First-principles data

formula	symmetry	case	method	density of states within about 0.4 eV of the Fermi level [states/eV per atom]
HfNbN2	P-3m1	neutral Hf vacancy, 32-atom cell	DFT-LDA	0.299